When monoclinic Ta2Se3(1 1 0) in P21/m (film thickness 5.9 Å) is calculated with r²SCAN+SOC, the EA is 4.29 eV.
When orthorhombic ordered Cd0.2Zn0.8Se0.8Te0.2(1 0 0) in Imm2 (film thickness 8.2 Å) is calculated with HSEsol, the EA is 3.65 eV.
We ran HSE on hexagonal LuTeH(11-20) in P-6m2 (film thickness 5.8 Å) and found that its EA is 3.23 eV.
When an atomically thin sheet of CaSr2I6 is calculated with r²SCAN, the EA is 2.53 eV.
We ran GGA-PBEsol on monoclinic ordered In0.2Al0.8As0.4Sb0.6(0 1 0) in Cm (film thickness 8.5 Å) and found that its EA is 4.19 eV.
When tetragonal ZnTe(1 0 0) in P42/mnm (film thickness 7.4 Å) is calculated with r²SCAN+SOC, the EA is 4.19 eV. Measurements on ZnTe (F-43m) find an electron affinity of 3.5 eV (approximate value).
We ran r²SCAN+rVV10 on the (001) surface of SrOsO3 in C2/m (4.1 Å film) and found that its EA is 3.70 eV.
We ran GGA-PBEsol on trigonal BaGeOsO6(11-20) in P312 (film thickness 10.3 Å) and found that its EA is 5.04 eV.
When monoclinic Ag2SiTe3(0 1 0) in P21/c (film thickness 10.9 Å) is calculated with GGA-PBEsol, the EA is 4.13 eV.
We ran MS2 on monoclinic ordered AlAs0.6Sb0.4(0 1 0) in Cm (film thickness 4.2 Å) and found that its EA is 3.64 eV.
When monoclinic Ga2MnO4(0 1 0) in C2/m (film thickness 7.5 Å) is calculated with HISS (remark: not the ground state), the EA is 2.98 eV.
When a neutral Se vacancy in a sheet of Mg2SeI2 (35-atom cell) is calculated with r²SCAN, the EA is 3.15 eV.
When monoclinic ordered AlP0.8As0.2(0 1 0) in Cm (film thickness 3.9 Å) is calculated with r²SCAN, the EA is 3.63 eV.
We ran r²SCAN+D3(BJ) on a sheet of Pb2CdI6 in P-31m (2 layers) and found that its EA is 3.71 eV.
When zinc-blende AlAs(1 1 0) (film thickness 10.0 Å) is calculated with PBEsol+SOC, the EA is 4.57 eV. Measurements on AlAs (F-43m) find an electron affinity of 3.5 eV (300 K).
When monoclinic BiAuO2(1 1 0) in P21/m (film thickness 9.2 Å) is calculated with r²SCAN, the EA is 4.19 eV.